Simulation summary

crystal  case  functional  remark  result
gaseous AlCl2(OiPr)⁻  doublet, anion of: dichloro(isopropoxo)aluminium  ωB97X-D3(BJ)  -  Hirshfeld charge on the Al atom 0.16 e; Hirshfeld charge on each Cl atom -0.37 e; Hirshfeld charge on the isopropoxo ligand -0.42 e; Hirshfeld spin population on the Al atom 0.79; Hirshfeld spin population on each Cl atom 0.08; Hirshfeld spin population on the isopropoxo ligand 0.06
gaseous AlHF  name: fluorohydridoaluminium  ωB97X-D3(BJ)  -  Hirshfeld charge on the Al atom 0.45 e; Hirshfeld charge on the H atom -0.14 e; Hirshfeld charge on the F atom -0.31 e; Hirshfeld spin population on the Al atom 0.81; Hirshfeld spin population on the H atom 0.14; Hirshfeld spin population on the F atom 0.05
gaseous AlH2(SiH3)⁻  doublet, anion of: dihydrido(silyl)aluminium  ωB97X-D3(BJ)  -  Hirshfeld charge on the Al atom -0.13 e; Hirshfeld charge on each lone H on the central Al -0.23 e; Hirshfeld charge on the silyl ligand -0.40 e; Hirshfeld spin population on the Al atom 0.78; Hirshfeld spin population on each lone H on the central Al 0.04; Hirshfeld spin population on the silyl ligand 0.15
gaseous Al(tBu)Cl2  name: (tert-butyl)dichloroaluminium  ωB97X-D3(BJ)  -  Hirshfeld charge on the Al atom 0.53 e; Hirshfeld charge on the tert-butyl ligand -0.11 e; Hirshfeld charge on each Cl atom -0.21 e
gaseous Al(EtCp)Me2⁻  doublet, rearranged, anion of: (ethylcyclopentadienyl)dimethylaluminium  ωB97X-D3(BJ)  the ion is at best metastable  Hirshfeld charge on the Al atom 0.16 e; Hirshfeld spin population on the Al atom 0.72
gaseous AlI⁻  doublet, anion of: aluminium monoiodide  ωB97X-D3(BJ)  -  Hirshfeld charge on the Al atom -0.51 e; Hirshfeld charge on the I atom -0.49 e; Hirshfeld spin population on the Al atom 0.91; Hirshfeld spin population on the I atom 0.09
gaseous Al(AsH3)⁺  singlet, cation of: (arsine)aluminium  ωB97X-D3(BJ)  -  Hirshfeld charge on the Al atom 0.63 e; Hirshfeld charge on the arsine ligand 0.37 e
gaseous AlCpH  name: (cyclopentadienyl)hydridoaluminium  ωB97X-D3(BJ)  -  Hirshfeld charge on the Al atom 0.27 e; Hirshfeld charge on the cyclopentadienyl ligand -0.11 e; Hirshfeld charge on the lone H on the central Al -0.16 e; Hirshfeld spin population on the Al atom 0.67; Hirshfeld spin population on the cyclopentadienyl ligand 0.17; Hirshfeld spin population on the lone H on the central Al 0.16
gaseous AlBr⁺  doublet, cation of: aluminium monobromide  ωB97X-D3(BJ)  -  Hirshfeld charge on the Al atom 0.91 e; Hirshfeld charge on the Br atom 0.09 e; Hirshfeld spin population on the Al atom 0.81; Hirshfeld spin population on the Br atom 0.20
gaseous AlH2(iPr)⁻  doublet, anion of: dihydrido(isopropyl)aluminium  ωB97X-D3(BJ)  -  Hirshfeld charge on the Al atom -0.09 e; Hirshfeld charge on each lone H on the central Al -0.24 e; Hirshfeld charge on the isopropyl ligand -0.43 e; Hirshfeld spin population on the Al atom 0.79; Hirshfeld spin population on each lone H on the central Al 0.04; Hirshfeld spin population on the isopropyl ligand 0.12
gaseous Al(CF3)Cl⁺  singlet, rearranged, cation of: chloro(trifluoromethyl)aluminium  ωB97X-D3(BJ)  -  Hirshfeld charge on the Al atom 0.81 e; Hirshfeld charge on the Cl atom -0.05 e
gaseous AlMe2(NH3)⁺  singlet, cation of: amminedimethylaluminium  ωB97X-D3(BJ)  -  Hirshfeld charge on the Al atom 0.73 e; Hirshfeld charge on each methyl ligand -0.08 e; Hirshfeld charge on the ammine ligand 0.43 e
gaseous AlMe3(OH2)⁻  doublet, anion of: aquatrimethylaluminium  ωB97X-D3(BJ)  more diffuse functions might bind the anion more  Hirshfeld charge on the Al atom 0.07 e; least positive Hirshfeld charge on one methyl ligand -0.34 e; most positive Hirshfeld charge on one methyl ligand -0.32 e; Hirshfeld charge on the aqua ligand -0.07 e; Hirshfeld spin population on the Al atom 0.44; lowest Hirshfeld spin population on one methyl ligand 0.03
gaseous AlMe(AsH3)⁺  doublet, cation of: (arsine)(methyl)aluminium  ωB97X-D3(BJ)  -  Hirshfeld charge on the Al atom 0.58 e; Hirshfeld charge on the methyl ligand -0.05 e; Hirshfeld charge on the arsine ligand 0.47 e; Hirshfeld spin population on the Al atom 0.74; Hirshfeld spin population on the methyl ligand 0.15; Hirshfeld spin population on the arsine ligand 0.12
gaseous AlMe2(NEt2)⁺  doublet, cation of: (diethylamido)dimethylaluminium  ωB97X-D3(BJ)  -  Hirshfeld charge on the Al atom 0.61 e; Hirshfeld charge on each methyl ligand -0.10 e; Hirshfeld charge on the diethylamido ligand 0.60 e; Hirshfeld spin population on the Al atom 0.03; Hirshfeld spin population on each methyl ligand 0.02; Hirshfeld spin population on the diethylamido ligand 0.93
gaseous AlCpCl2  name: dichloro(cyclopentadienyl)aluminium  ωB97X-D3(BJ)  -  Hirshfeld charge on the Al atom 0.46 e; Hirshfeld charge on the cyclopentadienyl ligand 0.05 e; Hirshfeld charge on each Cl atom -0.25 e